Computed values

According to r²SCAN, LaCu2Al5 (Immm, No. 71) has a La-5d N(EF) per eV per La atom of 0.55, a La-4f N(EF) per eV per La atom of 0.12, a Cu-3d N(EF) per eV per Cu atom of 0.077 and an Al-3p N(EF) per eV per Al atom of 0.19.
According to r²SCAN, FeNi4Al (C2/m) has a DOS(EF) of 0.63 per eV per atom.
At the r2SCAN+U level, Tl2FeHfO6 (R3, No. 146) shows a total magnetic moment per atom of 0.00 μB per atom.
At the r²SCAN level, Sr3HoRhO6 (R-3c, No. 167) (remark: 4f levels left out) shows a dE_g/dP of 14.9 meV/GPa, a computed band-gap deformation potential dE_g/d ln V of -1.77 eV, a computed volume deformation potential of the minimum direct band gap of -2.05 eV and an incompressibility K of 118 GPa.
At the r²SCAN level, Ba2ZnSn2 (C2/m) shows a C44 of 30.4 GPa, a C55 of 18.8 GPa, a C66 of 19.7 GPa, a C15 of -0.8 GPa, a C25 of 0.0 GPa and a C35 of -3.2 GPa.
According to r²SCAN, Ba2Au3 (R-3m, No. 166) has a NN Au–Au separation of 2.78 Å and a closest Ba–Au contact distance of 3.38 Å.
According to r²SCAN, Ba8PdPtAu2 (P2/m, No. 10) (remark: metallic, and in good metals electrons carry most of the heat) has a K/μ of 2.58, a P-wave velocity VP of 2.38 km/s, a S-wave velocity VS of 1.20 km/s, a Debye sound velocity vD of 1.35 km/s, a θD of 111 K and a κL,min of 0.21 W/m·K.
At the r2SCAN+U level, CrPO4 (chromium phosphate) (Pnma, No. 62) shows a me* along b of 8.7 m0, an effective electron mass in the c direction of 8.9 m0 and a me* along a of 10 m0.
At the r2SCAN shifted to the HSE06 gap level, KLiSiP2 (C2/m, No. 12) shows a computed optical absorption onset relative to Eg of 0.34 eV, a direct-transition absorption onset at α = 10 × 10⁴ cm⁻¹ of 2.97 eV, an α_direct at λ = 589 nm of 1.1 per μm and an ideal solar cell efficiency η (thickness L = 0.5 μm, direct absorption) of 19.9 %.
At the HSE06 level, C12H16Cl2O3S (P-1) shows a computed band gap of 5.04 eV.
According to r2SCAN+rVV10, BaInAs (P4/nmm) has a closest In–As contact distance of 2.55 Å and a closest Ba–As contact distance of 3.29 Å.
At the r2SCAN+rVV10 level, SrAs (P-62m, No. 189) shows a mean Bader basin volume V_Bader of Sr of 21.0 Å³ and a mean Bader basin volume V_Bader of As of 40.1 Å³.